First-principles data

HSE06 predicts that wurtzstannite Cu2ZnSiSe4 has a computed least direct gap of 1.68 eV, a computed band gap with spin-orbit coupling of 1.65 eV, a density of 5.17 g/cm³ and an energy above competing phases of -15 meV/atom. Experimentally, Cu2ZnSiSe4 (Pmn21) has a smallest direct gap of 2.35 eV (wurtz-stannite, 300 K), a band gap of 2.2 eV (orthorhombic, wurtzite-derived) and a density of 5.22 g/cm³ (orthorhombic, experimental density).
DD-r²SCANH with spin-orbit coupling gives Li2HgCl4 in No. 74 a computed band gap of 4.87 eV.
r2SCAN predicts that V5O9 in P-1 has a bulk modulus of 127 GPa.
r2SCAN gives Co3Al in Pm-3m a largest atomic moment of 1.61 μB, a magnetisation of 1.16 T, a size of the spin polarisation at Fermi level of 29 % and a lead of parallel spins over the best other order of 90 meV per magnetic atom.
r2SCAN predicts that the (10-11) face of Ni5Pt3 in No. 166 has a surface energy of 1.82 J/m2.
r2SCAN predicts that AgHgVO4 in No. 43 has a formation energy of -1.45 eV/atom.
r2SCAN predicts that CuS in R-3m has a density of 4.55 g/cm³, an energy above competing phases of 110 meV/atom, a cohesive energy of 3.60 eV/atom and a states at Fermi level of 0.63 per eV per atom. Experiment gives CuS (P63/mmc) a cohesive energy of 670.2 kJ/mol (298.15 K, atomisation enthalpy at 298 K). Experiment gives CuS (covellite, P63/mmc) a density of 4.68 g/cm³ (specific gravity).
r2SCAN gives YV3O6 in No. 12 a bulk modulus of 145 GPa.